{"formula": "defect chalcopyrite CoGa2S4", "xc": "r2SCAN", "remark": "without scattering by spins", "lattice thermal conductivity along a at 300 K by the Boltzmann equation in r2SCAN [W/(m K)]": 15.35, "lattice thermal conductivity along b at 300 K by the Boltzmann equation in r2SCAN [W/(m K)]": 15.35, "lattice thermal conductivity along c at 300 K by the Boltzmann equation in r2SCAN [W/(m K)]": 19.90, "mean lattice thermal conductivity with one isotope of each element at 300 K by the Boltzmann equation in r2SCAN [W/(m K)]": 17.16, "lattice thermal conductivity in its best direction at 300 K by the Boltzmann equation in r2SCAN [W/(m K)]": 19.90}
{"formula": "Ce2MgCu2", "sg": "P4/mbm", "xc": "r2SCAN", "density [g/cm³]": 6.12, "energy above competing phases [meV/atom]": -6, "cohesive energy [eV/atom]": 3.61, "states at Fermi level [per eV per atom]": 0.97}
{"formula": "CuAu-ordered In0.5Al0.5As", "sg": "P-4m2", "xc": "HSEsol, of the electrons alone, at long wavelengths", "birefringence": 0.002, "refractive index": 3.087}
{"formula": "Hg5Se4S", "sg": "R3m", "xc": "r2SCAN+rVV10", "shear modulus [GPa]": 12, "Young's modulus [GPa]": 35}
{"formula": "LaZrRh", "sg": "P4/nmm", "xc": "r2SCAN+D4", "theoretical band gap [eV]": 0.00}
{"formula": "In2SiTe", "sg": "I-42d", "xc": "r2SCAN+rVV10", "magnetic moment [μB per atom]": 0.00}
{"formula": "Ag2MgSiTe4", "sg": "I-4", "case": "temperature: 600, carriers: electrons, doping: 19", "xc": "r2SCAN's bands with HSE06's correction to the gap (with spin-orbit coupling)", "theoretical band gap with spin-orbit coupling [eV]": 1.58}
{"formula": "Pd4Al", "sg": "P213", "xc": "r2SCAN", "spin polarisation of the current, negative for the minority spin [%]": 0.00, "lowest plasma frequency of any direction [eV]": 3.50, "highest plasma frequency of any direction [eV]": 3.50, "resistivity times mean free path [10⁻¹⁶ Ω m²]": 18.2, "resistivity times mean free path, along the best axis [10⁻¹⁶ Ω m²]": 18.2, "resistivity times mean free path, along the worst axis [10⁻¹⁶ Ω m²]": 18.2}